DFT results

isolated slab with 6 metal-atom layers built from bulk ferroelectric Pca21 HfO2 in the (001) orientation, polar axis along c, under -1.5% biaxial strain, 1 OH⁻ adsorbed on the positive surface and 1 H⁺ on the negative surface per 25 Å² cell | r²SCAN+rVV10 (remark: not checked against measurements) | interlayer spacing between cation layers 1 and 2 (numbered from the positively polarized surface) 2.458 Å | interlayer spacing between cation layers 2 and 3 (numbered from the positively polarized surface) 2.536 Å | interlayer spacing between cation layers 3 and 4 (numbered from the positively polarized surface) 2.535 Å | interlayer spacing between cation layers 4 and 5 (numbered from the positively polarized surface) 2.552 Å | interlayer spacing between cation layers 5 and 6 (numbered from the positively polarized surface) 2.523 Å